1. an isolated pair of neutral V and Re atoms, lowest electronic state found, relative to the separate atoms: scalar-relativistic MP2 (remark: not checked against measurements) potential energy of interaction with the atoms 0.8 Å apart 366.5 eV, potential energy of interaction with the atoms 0.9 Å apart 207.5 eV
2. cubic AlP, phosphorus-site antimony, neutral defects at 1e20 cm⁻³: PBEsol (partly with r2SCAN force constants) + T-matrix and Boltzmann transport (remark: the same calculation in r2SCAN missed its lab check) κ_L at 200 K 53.8 W/mK, κ_L at 400 K 29.9 W/mK, κ_L at 600 K 20.8 W/mK
3. isolated Ir adatom at a close-packed step edge of Mo(110): RPBE adatom energy at the step bottom relative to the terrace -0.218 eV
4. HCOO overlayer on Ir(211), A = 1.09 nm²: optB88-vdW//rev-vdW-DF2 (remark: lies above a mixture of thinner and denser layers in rev-vdW-DF2) coverage-dependent average formation energy per adsorbate, θ = 6.4 nm⁻², relative to H2O, CH4 and H2 in the gas phase 0.88 eV